First-principles data

Crystal, Symmetry, Case, Method, Remark, E_f [eV]
Sr2Ca2Sb2O, Imm2, "neutral Sr-on-Ca antisite (14-fold site), 35-atom cell, from the pure elements", r2SCAN, doubtful: it includes the strain energy of another functional's geometry, 0.3
Mg1 O1, -, "neutral magnesium vacancy defect (Vac_Mg), O-rich limit, 54-atom supercell", PBEsol+D3(BJ), doubtful: it includes the strain energy of another functional's geometry, 3.3